DFT results

With GGA-PBEsol, we obtain for Cu substituting for Fe in ScFe$_4$Ga in F$\bar{4}$3m, cubic (1-in-16 replacement) a density of electronic states g(E) within roughly 0.4 eV on either side of the Fermi level of 0.850 states/eV per atom, a spin polarization ratio near the Fermi energy of -14.51 %, a total spin moment m$_s$ of the cell of 22.96 Bohr magnetons and a largest single-site spin moment (m$_{max}$) of 1.732 Bohr magnetons.
With MACE-MPA-0 (machine-learned potential), we obtain for Nb substituting for Zr in Ba$_2$ZrTiO$_6$ in Fm$\bar{3}$m, cubic (1-in-4 replacement) a substitution energy of 1.57 eV.
Calculations on Ba$_2$HfS$_2$Se$_2$(0 0 1) in I4/mmm, tetragonal (thickness t = 16.2 Å) with sX-LDA yield a VBM depth below vacuum of 5.20 eV.
Calculations on the (010) surface of Ca3Mg2In3 in Immm (12.3 Å film) with PET-OMat-S (machine-learned potential) yield a surface energy of 0.57 J/m².
With SG4, we obtain for a slab cut parallel to the (100) plane of CaMgPd (thickness: approx. 14 Å) a density of electronic states g(E) within roughly 0.2 eV on either side of the Fermi level of 0.413 states/eV per atom.
Calculations on HfMn$_2$P$_2$ in I4/mmm, tetragonal with GGA-PBEsol yield a density of electronic states g(E) within roughly 0.2 eV on either side of the Fermi level of 0.718 states/eV per atom.
Calculations on a neutral Zr vacancy defect (next to 2 Bi, 3 Ga and 10 Zr) in Zr$_{10}$Ga$_3$Bi$_3$ in P$\bar{6}$2m, hexagonal (32 atoms per supercell) with GAM yield a density of electronic states g(E) within roughly 0.4 eV on either side of the Fermi level of 0.682 states/eV per atom.
Calculations on PtCo$_2$Rh$_3$Al$_6$ in Cmmm, orthorhombic with HSE (remark: doubtful: it includes the strain energy of another functional's geometry) yield a ΔE$_f$ of -1.05 eV per atom.
Calculations on Ag$_2$SiSeTe$_2$ in Cmc2$_1$, orthorhombic with GGA-PBEsol (remark: doubtful: the gap is so narrow that the bands may be inverted) yield a hole eff. mass (directional harmonic avg.) of 0.482 m0.
Calculations on ordered LaGa$_{0.5}$Al$_{2.5}$(0 1 0) in Amm2, orthorhombic (thickness t = 16.5 Å) with N12 yield an electron work function of 3.23 eV.
Calculations on a neutral La vacancy defect (next to 1 Sb, 3 Se and 2 Sn) in La$_4$SnSbSe$_2$ in P2/m, monoclinic (vs. pure elements, 32 atoms/cell) with r²SCAN yield a defect formation energy of 3.96 eV.
Calculations on Ce substituting for La in monoclinic lanthanum tantalate in P2$_1$/c, monoclinic (1-in-4 replacement) with PBE0-1/3 yield a calculated highest occupied to lowest unoccupied eigenvalue gap of 4.226 eV, a total spin moment m$_s$ of the cell of 1 Bohr magnetons and a largest single-site spin moment (m$_{max}$) of 0.932 Bohr magnetons.